When the reaction HfCpCl3 → C5H4Cl3Hf* + H* (by C-H scission; HfCpCl3 = trichloro(cyclopentadienyl)hafnium) on clean (110) facet of W (1.13 nm² cell) is calculated with RPBE//r2SCAN+rVV10 (remark: r2SCAN+rVV10 missed its lab check on barriers; a lower path may exist; the adsorbed molecule has a nearly broken bond), the transition-state energy relative to the adsorbed state is 0.78 eV.
When the reaction O-[C4H12NSi]* + HfCl4 → O-HfCl3* + [C4H12NSi]Cl at a full inhibitor layer of bis(dimethylamino)dimethylsilane (bound by SiMe2(NMe2)2 + H* → SiC4H12N* + C2H7N; 1.8 per nm²), less one molecule per cell, on amorphous Al₂O₃ surface bearing 7.2 OH groups per nm² (1.11 nm² cell, gas at 10 Pa) is calculated with transition-state theory on ωB97M-V//r2SCAN+rVV10 (remark: not checked against measurements; an unconfirmed saddle; one patch of a glass that a learned potential made; the slab has a lower form; with estimated vibrations), the log10 k_fwd (k_fwd in s⁻¹, adsorbed reactant) at 250 °C is -13.6.
We ran HSE06 on Zn on Cd's site in wurtzite CdS (space group P63mc) (with the pure elements as reservoirs) (remark: not checked against measurements) and found that its defect formation energy at mid-gap is -0.38 eV, its energetically most favorable charge state, Fermi level halfway between VBM and CBM is 0.00 e and its E_form at the VBM (q = 0) is -0.38 eV.
When HF-mediated Ga–N bond scission in the GaN model cluster Ga(OH)₂(H₂O)-NH₂ in water (3 further explicit waters, etchant at 1 mol/L, a path on which the metal first binds the new group) is calculated with r2SCAN-D4/SMD//B3LYP-D4 (remark: this method missed its lab check; includes the metal's uptake of water; the metal may hold too few waters), the reactant-complex free energy at 25 °C, referenced to the free reactants is 4.9 kJ mol⁻¹, the free energy of TS1 with respect to the isolated reactants at 25 °C (Ga–F formation with 3 H transfers) is 10.4 kJ mol⁻¹, the G(intermediate) − G(separated reactants) at 25 °C (bond intact, new non-aqua ligand on the metal) is -12.5 kJ mol⁻¹, the Gibbs free energy of TS2 (Ga–N bond cleavage) relative to the separated reactants at 25 °C is 25.7 kJ mol⁻¹ and the Gibbs energy ΔG of the post-reactive complex relative to the reactants at infinite separation (25 °C) is -18.4 kJ mol⁻¹.
When an unsupported 8-cation-layer (101) slab cleaved from ferroelectric o-HfO₂ (Pca21) (polar axis c, with 2 × (F⁻ added on the positive face and O replaced by F on the negative face) per 36 Å² cell) is calculated with PBEsol on r2SCAN+rVV10 geometries (remark: not checked against measurements), the bulk energy difference ΔE, parent phase minus monoclinic (P21/c) phase is 60.0 meV per cation.
When the reaction Mo(OH)* → MoO* + H* on Si-terminated Mo3Si(110) is calculated with RPBE//rev-vdW-DF2 (remark: this method puts whole depositions too far uphill), the surface reaction energy ΔE, each adsorbate in its own cell is 0.21 eV.
When the gas-phase reaction B(tBu)Cl2 → BHCl2 + Me2C=CH2 is calculated with transition-state theory on ωB97M(2)//PBE0-D3(BJ) (remark: not checked against measurements), the base-10 logarithm of the high-pressure limiting rate constant (in s⁻¹) at 200 °C is -7.1, the base-10 logarithm of the high-pressure limiting rate constant (in s⁻¹) at 300 °C is -3.7 and the base-10 logarithm of the high-pressure limiting rate constant (in s⁻¹) at 400 °C is -1.3.
When the reaction O-H* + Hf(NMe2)4 → O-Hf(NMe2)3* + HNMe2 (first ligand exchange) on GaN(0001), with OH on three in four of the top Ga atoms and H2O on the rest (1.05 nm² cell) is calculated with HSE06-D3(BJ)//r2SCAN+rVV10 (remark: not checked against measurements; the polar slab has an unscreened field), the E_ads of the unreacted molecule (negative = bound) is -1.09 eV.
We ran B2GP-PLYP-D3(BJ)//ωB97X-D3(BJ) on the formation of the RuF(NH₂)⁺/F⁻ ion pair in electron collisions with free RuF₂(NH₂) molecules (remark: not checked against measurements; a ground state's spin is unsure; spin-contaminated) and found that its Eth (thermochemical, 0 K) is 9.45 eV.
When the pre-abstraction complex for Nb(CH₃O)₅ + H → Nb(CH₃O)₄(HCHO) + H₂ (gas phase) (doublet) is calculated with r2SCAN-D4//ωB97X-D3(BJ) (remark: not checked against measurements), the ΔH(298 K) relative to separated reactants is -3.0 kJ mol⁻¹.
We ran r2SCAN+rVV10 on the band of the symmetric Si-C stretch of CH3 bonded to Si (one mode per cell) at the reacting site after the step C-H* + SiMe3(NMe2) → C-SiMe3* + HNMe2 on diamond C(111):H surface (one H per top-layer C) (0.9 nm² cell) (remark: the product may have lower forms) and found that its harm. freq. is 643 cm⁻¹ and its harmonic frequency ω of the deuterated analog (D for H) is 583 cm⁻¹.
When chlorine substituted for copper at the (112)[1-10] symmetrical tilt grain boundary in theta-CuAl₂ (most stable site, one solute atom per 0.83 nm²) is calculated with r2SCAN, the nearest Al neighbour distance from the Cl solute is 2.27 Å, the atoms-in-molecules (AIM) charge of the Cl solute atom is -1.10 e and the site volume of the Cl solute from Voronoi tessellation is 18.4 Å3.
We ran optB88-vdW//rev-vdW-DF2 on the Mo(111) surface reaction H* + AlBr* → HBr* + Al* (remark: this method puts whole depositions too far uphill) and found that its surface reaction energy ΔE, each adsorbate in its own cell is 2.01 eV.
We ran ωB97M-V/SMD//B3LYP-D4 with no outer waters on the aqueous conversion of [Ce(HO2)(H2O)6]²⁺ (distorted square antiprismatic, doublet, ligand bound by 1 O and 1 OH, protonated at coordinated O) to [Ce(HO2)(H2O)5]²⁺ (capped trigonal prismatic, doublet, ligand bound by 1 O and 1 OH, protonated at coordinated O) (balanced by liquid water; ligand, in any protonation state: peroxide) (remark: not checked against measurements) and found that its change in standard Gibbs free energy at 25 °C is 9.1 kJ mol⁻¹.
We ran optB88-vdW//rev-vdW-DF2 on loss of one F atom from adsorbed SiFI₂ to the surface, forming SiI₂* and F*, on Si-terminated WSi₂(112) in the tetragonal phase (remark: the same calculation in rev-vdW-DF2 missed its lab check; the surface itself rearranges) and found that its activation barrier relative to the adsorbed reactant is 0.82 eV.
When Zr adatom on substrate-free graphene with a nanopore of four missing atoms (one C and its three nearest neighbours) is calculated with r2SCAN+rVV10 (remark: not checked against measurements; leaving the opening costs more), the cross-layer diffusion barrier starting at the landing site is 0.19 eV.
We ran r2SCAN on interstitially incorporated Rh in amorphous TaN (relaxed from the largest voids, mean over sites) (remark: a learned potential made the glass) and found that its Rh Bader charge in the transition state for the lowest-barrier migration hop is -0.39 e, its volume enclosed by the zero-flux surfaces around Rh at the lowest-barrier hop's saddle point is 17.2 Å3, its magnetic moment of Rh at the easiest hop's saddle is 0.0 μB and its shortest interatomic distance to Rh at the saddle point of the minimum-barrier jump is 2.08 Å.
We ran harmonic transition-state theory on RPBE//rev-vdW-DF2 on the reaction RhF6* → RhF5* + F* on Rh(111) and found that its log10 of the forward rate constant in s⁻¹ at 200 °C is 4.8, its log10 of the forward rate constant in s⁻¹ at 300 °C is 6.2, its log10 of the forward rate constant in s⁻¹ at 400 °C is 7.2, its base-10 logarithm of the per-site reverse rate constant in s⁻¹ at 300 °C and unit coverages is 0.3 and its log10 of the reactive sticking probability at 300 °C is 0.0.
When an O atom (bonded to 3 Ga and 1 Zn; 3.68 Å from the defect) at an O vacancy holding two H (charge 0; as two H on metals; the missing O was bonded to 2 In, 1 Ga and 1 Zn; nearest metals Ga at 2.1 Å, In at 2.2 Å, Zn at 2.3 Å, In at 2.5 Å and Zn at 3.2 Å) in amorphous form of InGaZnO₄ is calculated with r2SCAN (remark: not checked against measurements; a learned potential made the glass; with the core hole its sign may differ), the ΔEB(O 1s, initial state) with respect to the pristine-film O average is 0.59 eV and the O 1s binding energy shift in the initial-state approximation, relative to the same atom without the defect is 0.00 eV.
When the gas-phase reaction Se(tBu)2 → Se(tBu) + tBu is calculated with PBE0-D3(BJ), the reactant Se-C distance to the leaving group is 1.990 Å, the total Mayer-Wiberg bond order to the leaving ligand is 0.92, the reciprocal of the compliance constant of the bond that breaks is 206 N/m, the Bader charge of the leaving ligand in the reactant is -0.03 e and the unrelaxed electronic dissociation energy is 279 kJ mol⁻¹.
We ran r2SCAN+rVV10//PBE0-D3(BJ) on the gas-phase reaction MoF4 → MoF3 + F and found that its ΔHr(T = 298 K) is 460.0 kJ mol⁻¹.
We ran B3LYP-D4/C-PCM with no outer waters on [CeF₂(OH)(H₂O)₂](aq) (distorted trigonal bipyramidal, doublet) and found that its largest harmonic wavenumber is 3840 cm⁻¹.
We ran r2SCAN ΔSCF on HSE06 geometries on a Si atom (bonded to 3 O at 1.62 to 1.64 Å and 1 Si at 2.54 Å; 1.4 Å from the defect's centre; 2.2 Å into the amorphous SiO2 from the interface) at an O vacancy (charge 0; 0.9 Å into the amorphous SiO2 from the interface) in a stack of SiO2 on Si0.75Ge0.25(110) strained to Si (remark: atoms' shifts narrowly missed their lab check; one small model of the interface; the frozen core made Si's shifts 12% too large in test molecules) and found that its Si 2p binding energy shift with respect to the same atom without the defect is -0.84 eV.
When an isolated neutral H–Y atom pair (lowest electronic state found, relative to the separate atoms) is calculated with scalar-relativistic Hartree-Fock (remark: not checked against measurements), the pair interaction energy at an interatomic distance of 0.25 Å is 517.4 eV, the pair interaction energy at an interatomic distance of 0.3 Å is 357.2 eV, the pair interaction energy at an interatomic distance of 0.35 Å is 259.5 eV, the pair interaction energy at an interatomic distance of 0.4 Å is 194.0 eV, the pair interaction energy at an interatomic distance of 0.45 Å is 147.0 eV and the pair interaction energy at an interatomic distance of 0.5 Å is 112.1 eV.